First-principles data

formula  space group  case  method  result  measured
Ti<sub>2</sub>SiSb<sub>3</sub>  P-4m2  -  DFT-PBEsol  lowest optical phonon at the zone centre (negative if imaginary) 93.08 cm⁻¹; resistivity from phonons at 300 K (in the basal plane) 25.23 μΩ cm; resistivity from phonons at 300 K (along c) 125.5 μΩ cm; electron-phonon coupling constant λ 0.270; electrons' mean free path at 300 K 7.869 nm  -
Mg<sub>5</sub>Sn<sub>3</sub>Se<sub>8</sub>  R-3m  -  PET-OMat-S (machine-learned potential)  lowest optical phonon at the zone centre (negative if imaginary) 46.77 cm⁻¹  -
full-Heusler Co<sub>2</sub>FeSi  -  -  hybrid DFT (HSE06)  lowest optical phonon at the zone centre (negative if imaginary) 254.0 cm⁻¹  -
NbNi<sub>3</sub>Al<sub>4</sub>  Pm  -  DFT (r2SCAN)  lowest optical phonon at the zone centre (negative if imaginary) 62.18 cm⁻¹  -
NbCu2  I4/mmm  -  HSEsol  lowest optical phonon at the zone centre (negative if imaginary) 157.7 cm⁻¹  -
HgIn<sub>4</sub>Sb<sub>4</sub>S  R3m  -  DFT (r2SCAN)  lowest optical phonon at the zone centre (negative if imaginary) 10.64 cm⁻¹  -
tetrapalladium sulfide (Pd<sub>4</sub>S)  P-42<sub>1</sub>c  -  HSE03  lowest optical phonon at the zone centre (negative if imaginary) 37.92 cm⁻¹  -
GaBAs<sub>2</sub>  R3m  -  MACE-MPA-0 (machine-learned potential)  lowest optical phonon at the zone centre (negative if imaginary) 85.32 cm⁻¹  -
NbReMo<sub>2</sub>Se<sub>8</sub>  Pmm2  (010) in-plane biaxial strain of +3%, no out-of-plane cell relaxation  rVV10  lowest optical phonon at the zone centre (negative if imaginary) 19.60 cm⁻¹  -
β-Al2TiO5  Cmcm  -  DFT-PBEsol  lowest optical phonon at the zone centre (negative if imaginary) 169.0 cm⁻¹; mean lattice thermal conductivity at 300 K 13.21 W/(m K); mean lattice thermal conductivity at 300 K with a single isotope of each element 13.25 W/(m K)  thermal conductivity 2 W/(m K)
Tl<sub>3</sub>ClBr<sub>2</sub>  P-3m1  -  DFT (LDA)  lowest optical phonon at the zone centre (negative if imaginary) 38.40 cm⁻¹  -
HfNiCuIn  F-43m  -1% isotropic strain within the (001) plane  DFT (r2SCAN)  lowest optical phonon at the zone centre (negative if imaginary) 130.3 cm⁻¹  -
Sr<sub>2</sub>TiNbO<sub>6</sub>  I4/m  -  DFT-PBEsol  lowest optical phonon at the zone centre (negative if imaginary) 21.48 cm⁻¹  -
Sc<sub>3</sub>P<sub>2</sub>Se  Immm  -  hybrid DFT (HSE06)  lowest optical phonon at the zone centre (negative if imaginary) 128.8 cm⁻¹  -
MgCd<sub>2</sub>Hg<sub>2</sub>Se<sub>5</sub>  I-4m2  uniaxially strained by -1.2% along [110]  hybrid DFT (HSE06)  lowest optical phonon at the zone centre (negative if imaginary) 22.74 cm⁻¹  -
half-Heusler MnCoTe  -  uniaxially strained by -3% along [111]  DFT-PBEsol  lowest optical phonon at the zone centre (negative if imaginary) 187.8 cm⁻¹  -